Simulation summary

With r2SCAN, we obtain for tetragonal BiIn4Sb2Se (space group No. 121) ((100) plane strained biaxially by +2%) a volume of 36.4 Å^3/atom.
With r²SCAN+SOC, we obtain for monoclinic Au2RbCs3P2 (space group No. 6) a volume of 34.3 Å^3/atom.
Calculations on tetragonal Ga3AgBa (space group No. 119) with PBEsol (remark: without LO-TO splitting) yield a highest-frequency Γ mode without LO–TO splitting of 176 cm^-1.
Calculations on CaPdCuGa2 (space group I-4m2) with HSE06 yield a density of states N(E) averaged over approximately EF ± 0.2 eV of 0.353 states/eV per atom.
With DD-RSH-CAM, we obtain for tetragonal HgNa2Se2 (space group No. 139) a computed smallest valence-to-conduction band gap at the same k-point of 3.214 eV.
Calculations on orthorhombic Au2Ag2TeSe (space group No. 35) with HSE06+D3(BJ) yield a computed energy band gap of 0.72 eV.
With HSE12s, we obtain for rhombohedral RbGdO2 (space group No. 166) a highest spin moment of any atom of 6.965 μB.
With PET-OMat-S (machine-learned potential), we obtain for hexagonal ZnCr2B (space group No. 194) a VRH shear modulus G of 87.93 GPa, a Hill-averaged Young's modulus of 221.4 GPa, an elastic tensor component C11 of 256.6 GPa, an elastic tensor component C12 of 83.61 GPa, an elastic tensor component C13 of 112.2 GPa and an elastic tensor component C33 of 251.8 GPa.
With PBEsol, we obtain for tetragonal Tl2HSI (space group No. 99) (remark: doubtful) an average ε∞ of 7.279 and a directionally averaged long-wavelength refractive index of 2.698.
With optB88-vdW, we obtain for orthorhombic SnBa2Ge (space group No. 38) ((001) plane strained biaxially by +1.5%) a density of states N(E) averaged over approximately EF ± 0.2 eV of 0.394 states/eV per atom, an avg. Fermi velocity vF of 3.397 10⁵ m/s, a ΔE vs. the undeformed cell of 2.802 meV per atom and an average in-plane stress (tensile positive) of 0.854 GPa.
With PBEsol, we obtain for monoclinic Cd6Se2Te3S (space group No. 5) a lowest q = 0 optical phonon frequency ν_opt (minus sign if imaginary) of -35.83 cm^-1.
Calculations on RbCdP (space group P63/mmc) (on the lattice of KCdP) with r2SCAN yield a computed energy band gap of 0.86 eV.